Computed values

Q: What does HSE06 give for CsNaSb (space group C2/m)?
A: The theoretical band gap is 0.33 eV.